HfAl2O5 (amorphous), one triplet O2 molecule, at one cell's bottleneck, in a ring of 3 Al, 1 Hf and 4 O atoms, centred 1.84 Å from the nearest atom of the undisturbed glass, closest contact O to O 2.11 Å, at the transition state | r²SCAN+rVV10 (remark: a learned potential made the glass; bonds of the glass change; the search can miss sites where the gas takes an electron or reacts; for the intact gas, which may also react with the glass; the gas is partly an ion, which semilocal DFT favours; some of the gas's spin passes to the glass; another electronic state may be lower; a lower path may be missing) | molecular Bader charge: -0.66 e | spin population on the molecule normalised to that of the free molecule: 0.63 | separation of the bonded atoms in the molecule: 1.340 Å | maximum host-atom displacement: 0.80 Å | glass strain energy: 1.61 eV
GeS2 (amorphous), one NH3 molecule, lowest-energy interstitial site of one cell, centre 2.81 Å from the nearest pristine host atom, shortest contact with the host N···Ge 2.00 Å, static configuration | r²SCAN+rVV10 (remark: a learned potential made the glass; bonds of the glass change) | molecular Bader charge: 0.18 e | internuclear distance of the longest bond in the molecule: 1.041 Å | maximum host-atom displacement: 1.20 Å | glass strain energy: 1.26 eV
Y2Si2O7 (amorphous), one H2O molecule, at one cell's bottleneck, in a ring of 3 Y, 3 Si and 6 O atoms, centred 1.67 Å from the nearest atom of the undisturbed glass, closest contact H to O 1.72 Å, at the transition state | r²SCAN+rVV10 (remark: a learned potential made the glass; for the intact gas, which may also react with the glass; a lower path may be missing) | molecular Bader charge: -0.01 e | internuclear distance of the longest bond in the molecule: 0.983 Å | maximum host-atom displacement: 0.69 Å | glass strain energy: 1.66 eV
ZrO2 (amorphous), one triplet O2 molecule, guest stationary in the most stable position of one cell, its centre 2.09 Å from the nearest atom of the empty glass, nearest guest–host pair O–O at 2.39 Å | r²SCAN+rVV10 (remark: a learned potential made the glass; bonds of the glass change; the search can miss sites where the gas takes an electron or reacts) | molecular Bader charge: -0.15 e | spin population on the molecule normalised to that of the free molecule: 0.92 | separation of the bonded atoms in the molecule: 1.229 Å | maximum host-atom displacement: 0.51 Å | glass strain energy: 0.44 eV
amorphous Si52N56H16 (a model of Si-rich SiN:H at 13 at.% H concentration), one H2 molecule, at one cell's bottleneck, in a ring of 7 Si and 6 N atoms, centred 1.87 Å from the nearest atom of the undisturbed glass, closest contact H to Si 1.97 Å, at the transition state | r²SCAN+rVV10 (remark: the glass is a bond-switching model) | molecular Bader charge: -0.05 e | separation of the bonded atoms in the molecule: 0.751 Å | maximum host-atom displacement: 0.33 Å | glass strain energy: 0.31 eV
GeSe (amorphous), one N2 molecule, lowest-energy interstitial site of one cell, centre 2.87 Å from the nearest pristine host atom, shortest contact with the host N···Ge 3.07 Å, static configuration | r²SCAN+rVV10 (remark: a learned potential made the glass) | molecular Bader charge: -0.12 e | separation of the bonded atoms in the molecule: 1.116 Å | maximum host-atom displacement: 0.51 Å | glass strain energy: 0.18 eV
amorphous SiOₓ with x = 1.75 (modelled as Si40O70), one N2 molecule, at one cell's lowest site, centred 3.23 Å from the nearest atom of the undisturbed glass, closest contact N to O 3.11 Å, at rest | r²SCAN+rVV10 (remark: the glass is a bond-switching model) | molecular Bader charge: -0.01 e | separation of the bonded atoms in the molecule: 1.112 Å | maximum host-atom displacement: 0.03 Å | glass strain energy: 0.00 eV
MgAl2O4 (amorphous), one N2 molecule, at one cell's bottleneck, in a ring of 3 Al, 3 Mg and 6 O atoms, centred 1.55 Å from the nearest atom of the undisturbed glass, closest contact N to Mg 2.11 Å, at the transition state | r²SCAN+rVV10 (remark: a learned potential made the glass; bonds of the glass change; a lower path may be missing) | molecular Bader charge: -0.24 e | separation of the bonded atoms in the molecule: 1.126 Å | maximum host-atom displacement: 1.32 Å | glass strain energy: 2.26 eV | residual E_strain (gas removed): 0.23 eV
organosilicate glass (SiCOH) with CH3/Si = 1 (Si22C22O33H66 model), one Cl2 molecule, single-cell bottleneck, center-to-nearest-atom distance 2.22 Å in the pristine glass, closest approach 2.73 Å between Cl and H, evaluated at the transition state | r²SCAN+rVV10 (remark: the glass is a bond-switching model; for the intact gas, which may also react with the glass; what the saddle joins is unconfirmed; the barrier is only a lower bound for its path; a lower path may be missing) | molecular Bader charge: 0.00 e | separation of the bonded atoms in the molecule: 1.981 Å | maximum host-atom displacement: 2.18 Å | glass strain energy: 0.50 eV
Sc2O3 (amorphous), one H2 molecule, at one cell's bottleneck, in a ring of 4 Sc and 4 O atoms, centred 1.6 Å from the nearest atom of the undisturbed glass, closest contact H to O 1.69 Å, at the transition state | r²SCAN+rVV10 (remark: a learned potential made the glass; for the intact gas, which may also react with the glass; the top is approximate, as no saddle converged) | molecular Bader charge: -0.04 e | separation of the bonded atoms in the molecule: 0.769 Å | maximum host-atom displacement: 0.55 Å | glass strain energy: 0.64 eV